formula  space group  functional  reflectance (450 nm) [%]  reflectance (550 nm) [%]  reflectance (633 nm) [%]  reflectance (650 nm) [%]
Ag2Au8Al3  Cmmm  DFT (r2SCAN)  66  71  79  80